Compound & Symmetry & Theory & Maximum local moment m$_{max}$ [μB] & Magnetic polarization J [T] & Energy of the lowest non-ferromagnetic order relative to the ferromagnetic state [meV per magnetic atom] \\
\hline
copper molybdenum oxide CuMoO$_{3}$ & P-1 & r²SCAN & 0.48 & 0.00 & -14 \\